{"formula": "gaseous IrCl(PF3)2", "case": "name: chlorobis(trifluorophosphine)iridium", "xc": "ωB97M-V//ωB97X-D3(BJ)", "remark": "not checked against measurements", "vertical ionization energy [eV]": 9.29, "adiabatic ionization energy [eV]": 8.88, "vertical electron affinity [eV]": 1.69, "adiabatic electron affinity [eV]": 2.41, "anion vertical detachment energy [eV]": 3.04}
{"formula": "gaseous SnF", "case": "name: tin monofluoride", "xc": "r2SCAN-D4//ωB97X-D3(BJ)", "remark": "not checked against measurements", "vertical ionization energy [eV]": 7.39, "adiabatic ionization energy [eV]": 7.34, "vertical electron affinity [eV]": 1.16, "adiabatic electron affinity [eV]": 1.22, "anion vertical detachment energy [eV]": 1.28}
{"formula": "gaseous GaCl2(OH2)", "case": "name: aquadichlorogallium", "xc": "PBE0-D3(BJ)//ωB97X-D3(BJ)", "remark": "not checked against measurements", "vertical ionization energy [eV]": 8.57, "adiabatic ionization energy [eV]": 7.02, "vertical electron affinity [eV]": 1.72, "adiabatic electron affinity (the anion is in loosely held pieces) [eV]": 2.90, "anion vertical detachment energy (the anion is in loosely held pieces) [eV]": 4.04}
{"formula": "gaseous Ca(OH)2", "case": "name: dihydroxocalcium", "xc": "ωB97M-V//ωB97X-D3(BJ)", "remark": "not checked against measurements", "vertical ionization energy [eV]": 9.80, "adiabatic ionization energy [eV]": 8.89, "adiabatic electron affinity [eV]": 0.20, "anion vertical detachment energy [eV]": 0.34}
{"formula": "gaseous Te(iPr)F", "case": "name: fluoro(isopropyl)tellurium", "xc": "B2GP-PLYP-D3(BJ)//ωB97X-D3(BJ)", "remark": "not checked against measurements", "vertical ionization energy [eV]": 8.22, "adiabatic ionization energy [eV]": 8.16, "vertical electron affinity [eV]": 0.19, "adiabatic electron affinity [eV]": 0.97, "anion vertical detachment energy [eV]": 1.83}
{"formula": "gaseous ZnCl(NSi2H6)", "case": "name: chloro(disilylamido)zinc", "xc": "PBE0-D3(BJ)//ωB97X-D3(BJ)", "remark": "not checked against measurements", "vertical ionization energy [eV]": 9.43, "adiabatic ionization energy [eV]": 9.00, "adiabatic electron affinity [eV]": 1.07, "anion vertical detachment energy [eV]": 2.47}
{"formula": "gaseous CCl4", "case": "name: carbon tetrachloride", "xc": "CCSD(T)//ωB97X-D3(BJ)", "vertical ionization energy [eV]": 11.59}
{"formula": "gaseous ZnMe2(NHMe2)", "case": "name: (dimethylamine)dimethylzinc", "xc": "PBE0-D3(BJ)//ωB97X-D3(BJ)", "remark": "not checked against measurements", "vertical ionization energy [eV]": 8.32, "adiabatic ionization energy [eV]": 7.41}
{"formula": "gaseous CH2=CMeCOOMe", "case": "name: methyl methacrylate", "xc": "CCSD(T)//ωB97X-D3(BJ)", "vertical ionization energy [eV]": 10.18, "adiabatic ionization energy [eV]": 9.62}
{"formula": "gaseous RhI2", "case": "name: rhodium diiodide", "xc": "r2SCAN-D4//ωB97X-D3(BJ)", "remark": "not checked against measurements; a ground state's spin is unsure", "vertical ionization energy [eV]": 8.60, "adiabatic ionization energy (the cation is rearranged) [eV]": 9.08, "adiabatic electron affinity [eV]": 3.31}
{"formula": "gaseous CoCp(CO)", "case": "name: carbonyl(cyclopentadienyl)cobalt", "xc": "CCSD(T)//ωB97X-D3(BJ)", "vertical ionization energy [eV]": 7.59}
{"formula": "gaseous MoOCl(NH2)", "case": "name: amidochlorooxomolybdenum", "xc": "B2GP-PLYP-D3(BJ)//ωB97X-D3(BJ)", "remark": "not checked against measurements; a ground state's spin is unsure; spin-contaminated", "vertical ionization energy [eV]": 8.52}
{"formula": "gaseous MnI(CO)4", "case": "name: tetracarbonyliodomanganese", "xc": "r2SCAN-D4//ωB97X-D3(BJ)", "remark": "not checked against measurements; the double hybrid and the other functionals disagree", "vertical ionization energy [eV]": 8.60}
{"formula": "gaseous RhClBr", "case": "name: bromochlororhodium", "xc": "CCSD(T)//ωB97X-D3(BJ)", "remark": "not checked against measurements", "vertical ionization energy [eV]": 9.90, "vertical electron affinity [eV]": 3.39, "adiabatic electron affinity [eV]": 3.47, "anion vertical detachment energy [eV]": 3.59}
{"formula": "gaseous VH2", "case": "name: vanadium dihydride", "xc": "B2GP-PLYP-D3(BJ)//ωB97X-D3(BJ)", "remark": "not checked against measurements", "vertical ionization energy [eV]": 8.31, "vertical electron affinity [eV]": 0.48, "adiabatic electron affinity [eV]": 0.66, "anion vertical detachment energy [eV]": 0.92}
{"formula": "gaseous MgBr(OH)", "case": "name: bromo(hydroxo)magnesium", "xc": "CCSD(T)//ωB97X-D3(BJ)", "remark": "not checked against measurements", "vertical ionization energy [eV]": 10.82, "adiabatic ionization energy [eV]": 10.54, "vertical electron affinity [eV]": 0.25, "adiabatic electron affinity [eV]": 0.71, "anion vertical detachment energy [eV]": 1.60}
{"formula": "gaseous BH2(SMe)", "case": "name: (methanethiolato)borane", "xc": "r2SCAN-D4//ωB97X-D3(BJ)", "remark": "not checked against measurements", "vertical ionization energy [eV]": 10.06, "adiabatic ionization energy [eV]": 9.55}
{"formula": "gaseous AlH2(nBu)", "case": "name: butyldihydridoaluminium", "xc": "CCSD(T)//ωB97X-D3(BJ)", "vertical ionization energy [eV]": 9.65, "adiabatic ionization energy [eV]": 8.65}
{"formula": "gaseous ReBr4", "case": "name: rhenium tetrabromide", "xc": "ωB97M-V//ωB97X-D3(BJ)", "remark": "not checked against measurements", "vertical ionization energy [eV]": 8.50, "adiabatic ionization energy [eV]": 8.02, "vertical electron affinity [eV]": 2.93, "adiabatic electron affinity [eV]": 3.67, "anion vertical detachment energy [eV]": 4.53}
{"formula": "gaseous ZnMe(OH)", "case": "name: hydroxo(methyl)zinc", "xc": "r2SCAN-D4//ωB97X-D3(BJ)", "remark": "not checked against measurements", "vertical ionization energy [eV]": 10.28, "adiabatic ionization energy [eV]": 9.91}
{"formula": "gaseous InMe3(CO)", "case": "name: carbonyltrimethylindium", "xc": "r2SCAN-D4//ωB97X-D3(BJ)", "remark": "not checked against measurements", "vertical ionization energy [eV]": 8.49, "adiabatic ionization energy [eV]": 7.60, "adiabatic electron affinity [eV]": 0.68, "anion vertical detachment energy [eV]": 1.38}
{"formula": "gaseous GaMe2(nPr)", "case": "name: dimethyl(propyl)gallium", "xc": "PBE0-D3(BJ)//ωB97X-D3(BJ)", "vertical ionization energy [eV]": 8.81}
{"formula": "gaseous MoO2Br2", "case": "name: dibromodioxomolybdenum", "xc": "CCSD(T)//ωB97X-D3(BJ)", "remark": "not checked against measurements", "vertical ionization energy [eV]": 11.17, "adiabatic ionization energy [eV]": 11.03, "vertical electron affinity [eV]": 2.00, "adiabatic electron affinity [eV]": 2.68, "anion vertical detachment energy [eV]": 2.99}
{"formula": "gaseous YCl3(CO)", "case": "name: carbonyltrichloroyttrium", "xc": "B2GP-PLYP-D3(BJ)//ωB97X-D3(BJ)", "remark": "not checked against measurements", "vertical ionization energy [eV]": 11.09, "adiabatic ionization energy [eV]": 10.36, "vertical electron affinity [eV]": 0.74, "adiabatic electron affinity [eV]": 1.79, "anion vertical detachment energy [eV]": 2.50}